FrYSe2 in R-3m (-1.6% uniaxial deformation along [11-20]) was studied in HSE06, where its lowest optical phonon at the zone centre (negative if imaginary) equals 46.15 cm⁻¹.
Within SG4, Rb2SeBr4 in I4/mmm (+2% biaxial strain in the (110) plane) is found to have a lowest optical phonon at the zone centre (negative if imaginary) of 27.64 cm⁻¹, a mean electronic relative permittivity of 3.184 and a long-wavelength refractive index (mean over directions) of 1.784.
Within vdW-DF-C09, ZrCu2Sn in Fm-3m is found to have a lowest optical phonon at the zone centre (negative if imaginary) of 151.3 cm⁻¹.
Within PBEsol, Na2MoOF5 in I4mm is found to have a lowest optical phonon at the zone centre (negative if imaginary) of -98.89 cm⁻¹.